Simulation summary

formula & space group & case & method & theoretical lowest direct bandgap [eV] \\
\hline
Ge2SiN4 & P21/m & +1% uniaxial strain along [001] & PBE0@PBE & 4.863 \\